HISS gives a (010) film of Nb3MoRu2 (about 13 Å thick ({110} on the underlying cubic axes), with Ni for the outermost Ru) an electron work function of 3.9 eV.